amorphous In-Ga-Zn-O (In:Ga:Zn = 1:3:6), O atom (bonded to 1 Ga and 2 Zn; to 1 Ga and 3 Zn without the defect; 2.72 Å from the defect) at an O vacancy holding one H (charge -1; as H on metal; the missing O was bonded to 1 Ga and 3 Zn; nearest metals Zn at 1.7 Å, Ga at 1.8 Å, Zn at 2.1 Å, Zn at 2.1 Å and Ga at 3.4 Å)
functional: r2SCAN meta-GGA
remark: such values missed their lab check; a learned potential made the glass; it may ionize in a larger cell; metals trap two of the electrons, and in HSE06 such forms are almost never as stable as charge +1; the sign means little, as η is near 1
C_Q (e²qQ/h) of ¹⁷O: -2.55 MHz
quadrupolar asymmetry: 0.96